Crystal  Space group  System  Theory  Remark  Result
CH3C(CH)CH3* on Cu(111)  -  -  optB88-vdW//rev-vdW-DF2  the same calculation in rev-vdW-DF2 missed its lab check  formation energy (against CH4(g) and H2(g)) 3.63 eV
interstitial H in amorphous In-Ga-Zn oxide (In:Ga:Zn = 3:1:2)  -  mean over 10 sites with 1 In + 1 Zn around the site, Fermi level at the conduction band minimum, against ½H2  HSE06  a learned potential made the glass; not checked against measurements  formation energy (charge -1, counting only the hydride at -1) 1.30 eV
O-site N in amorphous In-Ga mixed oxide ([In]:[Ga] = 1:2)  -  O site originally coordinated by two Ga (1.89, 2.10 Å) and two In (2.21, 2.24 Å), Fermi level at the CBM, relative to ½N2 and ½O2  HSE06  a learned potential made the glass; not checked against measurements, and a related check on crystals missed; one site in one model  formation energy (charge +1) 5.15 eV; formation energy (charge -1) 3.47 eV
CNH adsorbed on Si-terminated ZrSi2(021) (axes c < a < b)  -  -  rev-vdW-DF2  this method missed its lab check  formation energy (against CH4(g), NH3(g) and H2(g)) 1.77 eV
Ir(cyclo[CH2CH2CHCHCH2CHCHCH])(EtCp) adsorbed on Al/Ir-terminated IrAl(110)  -  -  r²SCAN+rVV10//rev-vdW-DF2  the same calculation in rev-vdW-DF2 missed its lab check  formation energy (against Ir(s), CH4(g) and H2(g)) 15.02 eV
interstitial F in non-crystalline Ga-Zn oxide of metal ratio Ga:Zn = 1:5  -  site where it relaxes to a fluoride ion in charge state -1, F coordinated to two Zn atoms at 2.03 and 2.05 Å, E_F at the CBM, relative to ½F2  HSE06  a learned potential made the glass; not checked against measurements; one site in one model  formation energy (charge -1) -3.23 eV
interstitial F in amorphous In-Ga-Zn-O with an In:Ga:Zn atomic ratio of 3:2:1  -  fluoride when the charge is -1, F bridging Zn, In and In at 2.09, 2.15 and 2.34 Å respectively, Fermi level at the CB minimum, chemical potential set by ½F2  HISS  a learned potential made the glass; not checked against measurements; one site in one model  formation energy (charge -1) -3.84 eV
F_O in low-density a-InGaZnO4 (5.53 g/cm³)  -  on the site of the oxygen atom that had bonds of 1.86, 1.96 and 2.11 Å to Ga, Zn and In, E_F at the bottom of the conduction band, with respect to ½F2 and ½O2  DD-PBE0  a learned potential made the glass; not checked against measurements; one site in one model; includes a lasting rearrangement of the glass  formation energy (charge -1) -0.69 eV
Ti(CH3C(CH3)O) adsorbed on Al-terminated Al3Ti(110)  -  -  optB88-vdW//rev-vdW-DF2  the same calculation in rev-vdW-DF2 missed its lab check  formation energy (against Ti(s), CH4(g), H2O(g) and H2(g)) 1.28 eV
CH3C(C)C(CH2)CH3* on Ru(10-15)  -  -  RPBE//rev-vdW-DF2  the same calculation in rev-vdW-DF2 missed its lab check  formation energy (against CH4(g) and H2(g)) 5.71 eV
zirconium mononitride (ZrN)  Fm-3m, No. 225  neutral zirconium vacancy  optB86b-vdW on r²SCAN geometries  not checked against measurements  formation energy (against bulk Zr) 3.21 eV
C2H5 on the Ni/Si-terminated (111) surface of NiSi  -  -  RPBE//rev-vdW-DF2  the same calculation in rev-vdW-DF2 missed its lab check  formation energy (against CH4(g) and H2(g)) 0.80 eV